When a lithium atom occupying a calcium lattice site in Na₃Ca₁₂Bi₄Se₃Br₉ [Pm3̄n, no. 223] is calculated with the study of a defect (r²SCAN, along one configuration coordinate), the defect emission linewidth (FWHM) at T = 300 K is 0.37 eV and the Huang-Rhys factor of the defect is 16.4.

We ran the study of a defect (r²SCAN, along one configuration coordinate) on a nitrogen atom occupying an oxygen lattice site in Cu₇GaAl₆O₁₄ [R3̄, no. 148] and found that its defect emission linewidth (FWHM) at T = 300 K is 0.22 eV.

When a sodium atom occupying a strontium lattice site in Sr₂PI [R3̄m, no. 166] is calculated with the study of a defect (r²SCAN, along one configuration coordinate), the defect emission linewidth (FWHM) at T = 300 K is 0.32 eV and the Huang-Rhys factor of the defect is 16.3.

We ran the study of a defect (r²SCAN, along one configuration coordinate) on a sodium atom occupying a barium lattice site in Ba₃PtZrSe₂S₄ [Cc, no. 9] and found that its defect emission linewidth (FWHM) at T = 300 K is 0.42 eV and its Huang-Rhys factor of the defect is 29.3.

When P on Te's site in Mg3CdTe4 [P-43m] is calculated with the study of a defect (r²SCAN+rVV10, along one configuration coordinate), the defect emission linewidth (FWHM) at T = 300 K is 0.36 eV and the Huang-Rhys factor of the defect is 13.4.

When Li on Mg's site in LaYMgTeSe3 [Pnma] is calculated with the study of a defect (r²SCAN, along one configuration coordinate), the defect emission linewidth (FWHM) at T = 300 K is 0.40 eV and the Huang-Rhys factor of the defect is 27.6.

When a sodium atom occupying a barium lattice site in Ba₃PtZrSe₄S₂ [Cc, no. 9] is calculated with the study of a defect (r²SCAN, along one configuration coordinate), the defect emission linewidth (FWHM) at T = 300 K is 0.36 eV and the Huang-Rhys factor of the defect is 20.0.

We ran the study of a defect (r²SCAN, along one configuration coordinate) on a calcium atom occupying a lanthanum lattice site in La₂MgTeSe₃ [Pnma, no. 62] and found that its defect emission linewidth (FWHM) at T = 300 K is 0.37 eV and its Huang-Rhys factor of the defect is 22.7.

We ran the study of a defect (r²SCAN+rVV10, along one configuration coordinate) on a tin atom occupying an antimony lattice site in YSb₄I₁₅ [P1̄, no. 2] and found that its defect emission linewidth (FWHM) at T = 300 K is 0.37 eV and its Huang-Rhys factor of the defect is 32.7.

When a lithium atom occupying a beryllium lattice site in wurtzite BeS is calculated with the study of a defect (r²SCAN+rVV10, along one configuration coordinate), the defect emission linewidth (FWHM) at T = 300 K is 0.39 eV and the Huang-Rhys factor of the defect is 5.1.

When a zinc atom occupying an aluminum lattice site in Al₃SbBr₆ [P6₃, no. 173] is calculated with the study of a defect (r²SCAN+rVV10, along one configuration coordinate), the defect emission linewidth (FWHM) at T = 300 K is 0.39 eV and the Huang-Rhys factor of the defect is 18.0.

We ran the study of a defect (r²SCAN, along one configuration coordinate) on N on O's site in Ag2ZrSiO5 [Pnma] and found that its defect emission linewidth (FWHM) at T = 300 K is 0.49 eV and its Huang-Rhys factor of the defect is 11.9.

When a sodium atom occupying a magnesium lattice site in Cs₂Mg₃Te₄ [Ibam, no. 72] is calculated with the study of a defect (r²SCAN+rVV10, along one configuration coordinate), the defect emission linewidth (FWHM) at T = 300 K is 0.47 eV and the Huang-Rhys factor of the defect is 45.9.